Calculated properties

Task: estimate the PBEsol result for YAlO3 (space group Pnma).
Answer: mean electron effective mass 1.49 electron masses

Task: estimate the r²SCAN+D3(BJ) result for HfZrTiS6 (space group Cm) (remark: doubtful).
Answer: mean electron effective mass 0.77 electron masses

Task: estimate the r²SCAN result for Ca4Zr3O10 (space group I4/mmm).
Answer: mean electron effective mass 0.55 electron masses

Q: What does GFN1-xTB (tight binding) give for WSe2 (space group P-6m2) (under 1.5 GPa)?
A: The mean electron effective mass is 0.55 electron masses.